Calculated properties

* CoNiCu (P4mm), (110) surface, 6.9 Å film: HSE06 near-Fermi-level density of states (DOS, window half-width ≈ 0.2 eV) 0.118 states/eV per atom, spin polarisation of the electronic states near the Fermi level 51.88 %, maximum spin magnetic moment on a single atom 2.170 μB
* (110) half-Heusler ScNiSb surface, 12.8 Å thin film: PBEsol ionization potential 3.9 eV
* HfZrMnSi2 (C2/m, No. 12): HSE06 heat of formation -0.5 eV atom⁻¹
* Hf3Cr3AsP2 (P-62m, No. 189): r²SCAN theoretical density 10.49 g/cm3, average nearest-neighbour interatomic distance 2.513 angstrom, unit-cell edge length a 6.654 angstrom, c-axis length 3.420 angstrom, mean nearest-neighbour (NN) distance of phosphorus for a coordination number of 6 2.576 angstrom, mean nearest-neighbour (NN) distance of arsenic for a coordination number of 6 2.419 angstrom
* Cu2B2S3Se (C2): HSE06 theoretical width of the largest electronic gap close to E_F 2.559 eV, theoretical HOMO-LUMO gap 2.559 eV
* (11-20) Ag3Cu2Al3 surface (P3m1, No. 156), 5.7 Å thin film: HSE06 work function Φ 4.1 eV
* (010) La2Mn2CGe2 surface (C2/m, No. 12), 8.2 Å thin film: PBEsol magnetic moment per atom 0.4 μ_B/atom
* (100) LaPdZnGe2 surface (I-4m2, No. 119), 4.2 Å thin film: r2SCAN+SOC (remark: doubtful) work function Φ 4.1 eV
* Ag3Cu, (110)-oriented film, approx. thickness: 8 Å, orientation: {100} (parent cubic basis), substitution: Zn for outermost Ag: r²SCAN theoretical E_g 0.0 eV
* iron carbide (P6322, No. 182), neutral native carbon interstitial, periodic cell with 24 atoms: r²SCAN near-Fermi-level density of states (DOS, window half-width ≈ 0.4 eV) 0.535 states/eV per atom, spin polarisation of the electronic states near the Fermi level -52.71 %, total spin magnetic moment of the cell 39.54 μB, maximum spin magnetic moment on a single atom 2.377 μB
* Ta2W3CrN6 (C2/m): PET-OMat-S (machine-learned potential) Debye temperature derived from elastic moduli 594.0 K
* Tl2SeI4 (I4/mmm), neutral O interstitial, 28-atom cell: r²SCAN theoretical width of the largest electronic gap close to E_F 1.221 eV, theoretical HOMO-LUMO gap 1.221 eV
* (010) RuNi5 surface (Pmmn, No. 59), 3.7 Å thin film: r2SCAN+rVV10 (remark: doubtful: it includes the strain energy of another functional's geometry) γ_surf 2.7 J m⁻²
* In4Pb3GeTe4 (Pm, No. 6): r²SCAN (remark: doubtful: it includes the strain energy of another functional's geometry) alloy formation enthalpy from the R-3m parent compounds InGeTe and InPbTe -0.146 meV per atom
* (010) double perovskite Ca2NiWO6 surface, 8.3 Å thin film: PBEsol electron affinity (EA) 4.7 eV
* La2PtZn3Ga4 (P-4m2, No. 115), neutral gallium vacancy (site 2 of 3), periodic cell with 40 atoms: r²SCAN near-Fermi-level density of states (DOS, window half-width ≈ 0.4 eV) 0.459 states/eV per atom